Computed values

Q: What does r²SCAN ΔSCF on r²SCAN+rVV10 geometries give for an O atom (bonded to C and Ti; one of 2 alike) of intact adsorbed Ti(OMe)4 on adsorbate-free Si(100) with buckled Si-Si dimers in a p(2×2) arrangement (coverage 0.85 per nm²) (remark: not checked against measurements; less sure, as electrons probably drifted into a level that the hole pulls down)?
A: The core-level O 1s binding-energy shift (relative to O bonded to C and Ti in gaseous Ti(OMe)4) is -0.14 eV and the final-state (screening) part of the O 1s shift (relative to O bonded to C and Ti in gaseous Ti(OMe)4) is -2.07 eV.

Task: estimate the HSE06 ΔSCF on r²SCAN geometries result for an O atom (neighbours Ga at 1.81 Å (which has 4 O), In at 2.09 Å (6 O), In at 2.14 Å (6 O)) in amorphous InGaZnO4 (cooled at 270 K/ps) (defect-free, quenched sample 6) (remark: not checked against measurements; a learned potential made the glass).
Answer: O 1s chemical shift in binding energy, referenced to the average of all O sites in the defect-free film -0.11 eV

Q: What does r²SCAN ΔSCF on HSE06 geometries give for an O atom (bonded to 3 Hf at 1.98 to 2.15 Å; 6.2 Å into the amorphous HfO2 from the interface) in a stack of HfO2/Ge(001) interface (remark: atoms' shifts narrowly missed their lab check; one small model of the interface)?
A: The oxygen 1s binding energy minus its average over the interior of the amorphous HfO2 layer is -0.03 eV.

Task: estimate the r²SCAN ΔSCF result for an O atom (neighbours Zn at 1.92 Å (which has 4 O), Zn at 2.00 Å (4 O), Zn at 2.01 Å (4 O), Zn at 2.05 Å (4 O); 2.42 Å from the defect) at an O vacancy (charge +2; the missing O was bonded to 1 Ga and 3 Zn; nearest metals Zn at 2.2 Å, Zn at 2.4 Å, Ga at 2.4 Å, Zn at 2.6 Å and Ga at 3.1 Å) in amorphous phase of In-Ga-Zn-O with 1:1:4 cation stoichiometry (remark: not checked against measurements; a learned potential made the glass; without the cell's charged background, about 0.2 eV higher per unit of positive charge).
Answer: O 1s chemical shift in binding energy, referenced to the average of all O sites in the defect-free film 0.54 eV

Q: What does r²SCAN ΔSCF give for W on In's site in bixbyite In2O3 in Ia-3 (charge +3, on the In site with 6 O at 2.13 to 2.23 Å, atom: O with 1 W at 1.88 Å and 3 In at 2.32 to 2.43 Å, 1.9 Å from the defect) (remark: such values missed their lab check)?
A: The O 1s core-level binding energy shift from the defect-free crystal is 1.99 eV, the initial-state term of ΔEB(O 1s) (defective minus perfect crystal) is 2.13 eV and the final-state contribution to the O 1s core-level shift relative to the perfect crystal is -0.14 eV.

Task: estimate the LAK ΔSCF on r²SCAN geometries result for an O atom (bonded to 3 Hf at 2.04 to 2.19 Å and 1 Ti at 2.08 Å; 2.1 Å into the amorphous HfO2 from the electrode's outer plane) in a stack of non-crystalline HfO2 confined between the (001) faces of two Ti3AlC electrodes (remark: atoms' shifts narrowly missed their lab check; one small model of the interface; the stack's own moments are left out; the shift's zero is unsure by a few tenths of an eV).
Answer: O 1s core-electron binding energy shift (ΔCEBE), zeroed at the mean for amorphous HfO2 lying 3 to 5.5 Å from the metal 0.04 eV

Task: estimate the PBEsol ΔSCF on r²SCAN+rVV10 geometries result for an O atom (in OH; bonded to H, and to 3 W of the surface; one of 2 alike) of reacted H2O2 (split into 2 × OH (on W)) on W(110) (clean surface) (coverage 0.88 per nm²) (remark: not checked against measurements; other products may be lower).
Answer: O 1s core-electron binding energy shift (ΔCEBE) relative to O bonded to H and O in the free H2O2 molecule, corrected by adding the adsorbate-free surface's work function -3.21 eV

Q: What does r²SCAN ΔSCF on HSE06 geometries give for an added O atom (bonded to 1 C at 1.37 Å and 1 Si at 1.58 Å with an angle of 143°; 0.5 Å into the 4H-SiC from the interface at the C face (000-1) of 4H-SiC) at interstitial O (charge 0; 0.5 Å into the 4H-SiC from the interface at the C face (000-1) of 4H-SiC) in a stack of nitrided SiO2/4H-SiC (polar faces) (remark: atoms' shifts narrowly missed their lab check; one small model of the interface; a lower structure may be missing; includes this model's interface dipole)?
A: The O 1s XPS peak shift toward higher binding energy from the average position inside the amorphous SiO2 before the defect is introduced is -0.32 eV.

Q: What does HSE06 ΔSCF on r²SCAN geometries give for an O atom (neighbours Ga at 1.87 Å (which has 4 O), Ga at 1.91 Å (4 O), Zn at 2.03 Å (4 O), Zn at 2.24 Å (4 O); 2.66 Å from the defect) at an O vacancy holding one H (charge +1; as H on metal; the missing O was bonded to 2 Ga and 2 Zn; nearest metals Ga at 1.8 Å, Zn at 2.1 Å, Ga at 2.4 Å, Zn at 2.6 Å and Ga at 3.4 Å) in a-GaZnO (Ga:Zn = 2:1) (remark: not checked against measurements; a learned potential made the glass; without the cell's charged background, about 0.2 eV higher per unit of positive charge)?
A: The O 1s chemical shift in binding energy, referenced to the average of all O sites in the defect-free film is 0.79 eV.

Q: What does HSE06 ΔSCF on r²SCAN geometries give for the O atom (of those within 4 Å) whose 1s level changes most at an O vacancy holding one H (charge -1; with two electrons trapped on metals) in amorphous phase of In-Ga-Zn-O with 1:3:6 cation stoichiometry (remark: not checked against measurements; a learned potential made the glass; without the cell's charged background, about 0.2 eV higher per unit of positive charge; some sites may ionize in a larger cell; some sites aren't minima in HSE06; some sites include a lasting rearrangement of the glass; most sites are probably less stable than at charge +1)?
A: The average O 1s binding energy shift of 12 sites with respect to the O average in the defect-free film is -0.47 eV, the O 1s core-level binding energy shift relative to the O average in the defect-free film (minimum over 12 sites) is -1.17 eV and the Eb(O 1s, highest of 12 sites) − Eb(O 1s, defect-free film mean) is 0.20 eV.

Task: estimate the HSE06 ΔSCF result for an O atom (bonded to 2 Si at 1.64 to 1.67 Å and 1 Hf at 2.21 Å; 0.5 Å into the amorphous SiO2 from the SiO2/HfO2 interface nearest the channel's upper face) in a stack of HfO2/SiO2 on Si(110) (remark: atoms' shifts narrowly missed their lab check; one small model of the interface).
Answer: O 1s CLS (ref. mean BE inside a-SiO2 on the upper channel surface) 0.81 eV

Q: What does HSE06 ΔSCF on r²SCAN geometries give for the Zr-Na pair (Zr_{Si}–Na_{i}) in alpha-quartz SiO2 (charge +1, atom: O with 1 Si at 1.62 Å, 1 Zr at 1.98 Å and 1 Na at 2.37 Å, 2.0 Å from the defect) (remark: such values missed their lab check)?
A: The O 1s core-level binding energy shift from the defect-free crystal is 0.19 eV.